## GaVO4 in Cmcm, (110) surface, 9.2 Å film
r2SCAN results
CBM depth below vacuum: 3.8 eV

## Sr2Au2Sb in Immm, #71
HSE06 results
bulk modulus K: 49 GPa

## (11-20)-oriented KZn4P3 surface in R-3m, #166, film 4.0 angstroms in thickness
LDA results
remark: doubtful: it includes the strain energy of another functional's geometry
surface energy: 0.6 J/m²

## (110)-oriented LaYInGa surface in F-43m, #216, film 10.5 angstroms in thickness
rMS-RPBEl results
calculated bandgap: 0.0 eV

## Al3InGe4O14 in R-3m, #166
PBEsol results
formation energy per atom: -2.0 eV/atom

## PdPt3Te8 in R-3, #148
r2SCAN results
formation energy per atom: -0.3 eV/atom

## Hf3Ag in Pm-3n
PET-OMAD-S (machine-learned potential) results
bulk modulus K: 112 GPa

## CdI2-type SiS2, vanadium-on-silicon substitution, 1-in-9 replacement
rVV10 results
substitutional energy: -0.4 eV

## Sr3PbTe4 in Pmmm, #47, neutral point defect Te_i, calculated in a cell of 32 atoms
HSE06 results
calculated largest gap near E_F: 1.976 eV
calculated HOMO-LUMO energy gap ΔE_HL: 1.976 eV

## USi3 in Pm-3m, #221, point defect Hf_U, x_Hf = 12.5%
HSEsol results
density of states within about 0.4 eV of the Fermi energy: 0.455 states/eV per atom

## (11-20)-oriented CdAl4As4Se surface in R3m, #160, film 6.1 angstroms in thickness
r2SCAN results
ionization energy: 5.6 eV

## ZrMo4 in I4/m, (100) surface, 10.7 Å film
r2SCAN results
surface energy: 2.7 J/m²